DFT results

amorphous ternary oxide containing indium and zinc in a mole ratio of 1 to 1, Zn atom (bonded to 4 O; 3.47 Å from the defect) at an O vacancy with one H 4.2 Å away (charge +1; as H on metal; the missing O was bonded to 3 In and 1 Zn; the metals nearest to the vacant site are In at 2.0 Å, In at 2.3 Å, In at 2.5 Å, Zn at 2.6 Å and Zn at 2.6 Å) by DFT-r2SCAN (remark: not checked against measurements; a learned potential made the glass; without the cell's charged background, about 0.2 eV higher per unit of positive charge; with the core hole its sign may differ) -> initial-state ΔBE(Zn 1s) vs. the Zn mean in the defect-free film 0.28 eV, defect-induced initial-state shift in the Zn 1s binding energy of the same atom 0.06 eV
amorphous ternary oxide containing indium and zinc in a mole ratio of 1 to 2, Zn atom (bonded to 4 O; 3.77 Å from the defect) at interstitial H (charge -1; as a hydroxyl; nearest metals Zn at 2.2 Å, Zn at 2.2 Å, Zn at 2.6 Å, In at 2.7 Å and In at 2.9 Å) by DFT-r2SCAN (remark: not checked against measurements; a learned potential made the glass; it may ionize in a larger cell; metals trap two of the electrons, and in HSE06 such forms are almost never as stable as charge +1; without the cell's charged background, about 0.2 eV higher per unit of positive charge; with the core hole its sign may differ) -> initial-state ΔBE(Zn 1s) vs. the Zn mean in the defect-free film -0.18 eV, defect-induced initial-state shift in the Zn 1s binding energy of the same atom -0.34 eV